DFT results

crystal  symmetry  case  experiment  functional  remark  result
BaAu3Cu2  P6/mmm  on the lattice of BaPt3Cu2  -  MACE-MPA-0 (machine-learned potential)  -  Hill shear modulus 41.86 GPa; polycrystalline Young's modulus (Hill) 113.0 GPa; elastic stiffness constant C11 173.4 GPa; elastic stiffness constant C12 97.59 GPa; elastic stiffness constant C13 98.97 GPa; elastic stiffness constant C33 193.6 GPa
Sr6CSeCl6  #123  -  -  GAM  -  Hill shear modulus 19.21 GPa; polycrystalline Young's modulus (Hill) 47.98 GPa; elastic stiffness constant C11 73.19 GPa; elastic stiffness constant C12 11.74 GPa; elastic stiffness constant C13 12.41 GPa; elastic stiffness constant C33 67.47 GPa
Li5SbO4  #12  -  -  MACE-MPA-0 (machine-learned potential)  -  Hill shear modulus 42.56 GPa; polycrystalline Young's modulus (Hill) 105.4 GPa; Poisson's ratio from the Hill-averaged bulk and shear moduli 0.238; isotropic aggregate VP 6.212 km s⁻¹; transverse acoustic velocity vT in polycrystalline form 3.643 km s⁻¹; θD from the mean sound velocity 534.0 K
La3RhPd2Ga3  #189  -  -  PET-OMAD-S (machine-learned potential)  -  Hill shear modulus 25.53 GPa; polycrystalline Young's modulus (Hill) 69.43 GPa; elastic stiffness constant C11 110.4 GPa; elastic stiffness constant C12 52.03 GPa; elastic stiffness constant C13 76.57 GPa; elastic stiffness constant C33 127.2 GPa
MgSn2Sb2  #166  -  -  PET-MAD-S 1.6 (machine-learned potential)  -  Hill shear modulus 23.22 GPa; polycrystalline Young's modulus (Hill) 58.77 GPa; elastic stiffness constant C11 81.54 GPa; elastic stiffness constant C12 25.57 GPa; elastic stiffness constant C13 27.88 GPa; elastic stiffness constant C33 55.79 GPa
HfMo3V2N6  #156  -  -  MACE-MPA-0 (machine-learned potential)  -  Hill shear modulus 150.5 GPa; polycrystalline Young's modulus (Hill) 392.4 GPa; elastic stiffness constant C11 503.6 GPa; elastic stiffness constant C12 214.8 GPa; elastic stiffness constant C13 236.7 GPa; elastic stiffness constant C33 634.4 GPa
CdZn2HgSe3Te  #9  -  -  Stillinger-Weber (force field)  -  Hill shear modulus 26.71 GPa; polycrystalline Young's modulus (Hill) 69.75 GPa; highest Γ-point phonon frequency of the simulation cell 304.9 cm⁻¹; E_rel (reference: Cm ordering, 67% unlike pairs) 4.536 meV per atom; Poisson's ratio from the Hill-averaged bulk and shear moduli 0.306; isotropic aggregate VP 3.895 km s⁻¹
MoC  #194  on the lattice of MoN  unstrained MoC (hexagonal): Poisson's ratio = 0.204; unstrained MoC (phase not stated): Debye temperature = 620 K  PET-OMat-S (machine-learned potential)  -  Hill shear modulus 240.7 GPa; polycrystalline Young's modulus (Hill) 600.8 GPa; Poisson's ratio from the Hill-averaged bulk and shear moduli 0.248; isotropic aggregate VP 9.001 km s⁻¹; transverse acoustic velocity vT in polycrystalline form 5.211 km s⁻¹; θD from the mean sound velocity 796.3 K
Pt4Fe4Ga  #139  -  -  MACE-MPA-0 (machine-learned potential)  -  Hill shear modulus 75.20 GPa; polycrystalline Young's modulus (Hill) 200.9 GPa; elastic stiffness constant C11 317.3 GPa; elastic stiffness constant C12 135.9 GPa; elastic stiffness constant C13 169.5 GPa; elastic stiffness constant C33 256.9 GPa
Pt2SiSn  #43  on the lattice of Pt2GeSn  -  MACE-MPA-0 (machine-learned potential)  -  Hill shear modulus 29.92 GPa; polycrystalline Young's modulus (Hill) 81.32 GPa; Poisson's ratio from the Hill-averaged bulk and shear moduli 0.359; isotropic aggregate VP 3.403 km s⁻¹; transverse acoustic velocity vT in polycrystalline form 1.596 km s⁻¹; θD from the mean sound velocity 200.5 K
Mg2Zn5S5Se2  #160  -  -  PET-OMat-S (machine-learned potential)  -  Hill shear modulus 26.22 GPa; polycrystalline Young's modulus (Hill) 68.67 GPa; elastic stiffness constant C11 102.8 GPa; elastic stiffness constant C12 41.61 GPa; elastic stiffness constant C13 35.13 GPa; elastic stiffness constant C33 110.9 GPa
TaMnNiRh  I-4m2  on the lattice of TaMnIrRh  -  PET-OMat-S (machine-learned potential)  doubtful: it relaxed to a cell whose proportions differ from the given one's by over 8%  Hill shear modulus 48.04 GPa; polycrystalline Young's modulus (Hill) 129.2 GPa; Poisson's ratio from the Hill-averaged bulk and shear moduli 0.345; isotropic aggregate VP 4.300 km s⁻¹; transverse acoustic velocity vT in polycrystalline form 2.093 km s⁻¹; θD from the mean sound velocity 283.6 K